Formula  Symmetry  Theory  Shear modulus (Hill average) [GPa]  Young's modulus (Hill average) [GPa]  Poisson's ratio (Hill average)  Longitudinal speed of sound in a polycrystal [km/s]  Transverse speed of sound in a polycrystal [km/s]  Elastic Debye temperature [K]
RhLaSi2  Cmcm, #63  MACE-MPA-0 (machine-learned potential)  39.58  104.8  0.324  4.897  2.499  309.6